{"compound": "Nb2S5", "space_group": "Pmmn", "system": "sheet, 2 layers", "method": "r2SCAN+D3(BJ)", "average nearest-neighbor distance ⟨dNN⟩ [Å]": 2.257, "vertical distance between the top and bottom atoms [Å]": 11.43, "avg. interlayer spacing [Å]": 5.949}
{"compound": "NiIn4(110) surface", "space_group": "No. 68", "system": "film 5.4 angstroms in thickness", "method": "GGA-PBEsol", "average nearest-neighbor distance ⟨dNN⟩ [Å]": 2.576, "film thickness t from the outermost nuclear positions [Å]": 3.049, "minimum distance between any two atoms [Å]": 2.401}
{"compound": "LaNi2B2C", "space_group": "I4/mmm", "system": "(100) surface, 3.8 Å film", "method": "GGA-PBEsol", "average nearest-neighbor distance ⟨dNN⟩ [Å]": 1.818, "film thickness t from the outermost nuclear positions [Å]": 1.913, "minimum distance between any two atoms [Å]": 1.464}
{"compound": "Ti2HfCN2", "space_group": "I4/mmm", "system": "(110) surface, 4.4 Å film", "method": "GGA-PBEsol", "average nearest-neighbor distance ⟨dNN⟩ [Å]": 2.082, "film thickness t from the outermost nuclear positions [Å]": 2.283, "minimum distance between any two atoms [Å]": 2.028}